Simulation summary

Ti2ZrGe (#63)
functional: DFT-r2SCAN
bulk modulus: 126 GPa

W2Gd2O9 (#14)
functional: DFT-r2SCAN
bulk modulus: 132 GPa